Within DFT (r2SCAN), the (100) surface plane of La2Au2Al (P4/mbm) (11.8 Å film) is found to have a surface formation energy of 1.13 J m⁻². The (10-10) surface plane of ScAl5N6 (P31m) (4.8 Å film) was studied in hybrid DFT (HSE06), where its surface formation energy equals 2.40 J m⁻². The (101) surface plane of scheelite-type LiBiF4 (4.8 Å film) was studied in DFT-PBEsol, where its surface formation energy equals 0.50 J m⁻². Within r2SCAN+D3(BJ)-ATM, the (100) surface of Mg2TaN3 (Cmc21) (15.2 Å film) is found to have a surface formation energy of 1.50 J m⁻².